Simulation summary

With DFT (r2SCAN), we obtain for CaCuMgS<sub>3</sub> (P-62m) (remark: doubtful: it includes the strain energy of another functional's geometry) an energy relative to the P-6 ordering of 6.739 meV per atom.
With SCAN, we obtain for PbCaZr2O6 (P4/mmm) (remark: doubtful) a directional harmonic mean hole mass ⟨1/m<sub>h</sub>*⟩⁻¹ of 1.814 m₀.
Calculations on BaO<sub>6</sub>SnTi<sub>2</sub> (P4/mmm) with DFT (PBEsol) yield a calculated band-gap energy of 1.41 eV.
With PET-OMat-S (machine-learned potential), we obtain for a sheet of ScGe2SbSe5 (-3% biaxial strain in its plane) an energy difference ΔE with respect to the unstrained lattice of 12.04 meV per atom and a mean in-plane 2D stress (positive = tensile) of -4.482 N/m.